Computed values

When AuAl [P21/m] (0.2 at.% excess Al, cell with β = 92°) is calculated with RPBE + dilute-defect thermodynamics (remark: the same calculation in r2SCAN missed its lab check on diffusion in compounds; a lower path may exist), the effective activation energy for diffusion via Au vacancies along the b axis at 300 °C (formation + migration) is 1.01 eV, the Arrhenius activation energy of Db for the Al antisite-vacancy pair at 300 °C, including defect formation and migration is 0.74 eV, the Arrhenius activation energy of Db for the Au antisite-vacancy pair at 300 °C, including defect formation and migration is 3.25 eV, the Q_eff for b-axis diffusion via divacancies at 300 °C, E_f + Em is 1.50 eV and the Ea^eff (Al_i, b axis, 300 °C), formation + migration is 1.45 eV.